Computed values

Formula & Space group & Functional & Formation energy per atom [eV/atom] & measured \\
\hline
CaAg2VO4 & P42/mcm & r2SCAN+U & -1.74 & - \\
LiNTeZr & P3m1, #156 & r2SCAN+rVV10 & -1.20 & - \\
YBiCoO4(O2) & P-1 & r2SCAN+U+rVV10 & -1.77 & - \\
Ga$_2$O$_3$Pd & Cm, #8 & DFT-r2SCAN & -1.67 & - \\
N$_5$Sc$_3$W & P$\bar{1}$, #2 & DFT-r2SCAN & -1.59 & - \\
Al17O21N3 & P1 & DFT-r2SCAN & -3.01 & - \\
BMnO$_5$Y & P$\bar{1}$, #2 & r2SCAN+U & -2.82 & - \\
MnInAl2 & P42/mnm & DFT-r2SCAN & 0.00 & - \\
GaPdS$_3$ & Pnnm, #58 & r2SCAN+rVV10 & -0.56 & - \\
CoCr$_2$Ga & P4/mmm, #123 & DFT-r2SCAN & -0.07 & - \\
In$_2$NbO$_3$ & P2$_1$, #4 & DFT-r2SCAN & -1.92 & - \\
MnNb$_8$O$_7$ & P4/mmm, #123 & DFT-r2SCAN & -1.88 & - \\
Ru$_4$Si$_2$Sr & Cmmm, #65 & DFT-r2SCAN & -0.42 & - \\
MgGaCl3 & R-3c & DFT-r2SCAN & -1.55 & - \\
Ag$_2$HfO$_3$ & P6$_3$, #173 & DFT-r2SCAN & -1.94 & - \\
AgF$_2$ (silver(II) fluoride) & Pna2$_1$, #33 & DFT-r2SCAN & -1.33 & AgF2 (Pbca): formation enthalpy -347.3 kJ/mol (298 K) \\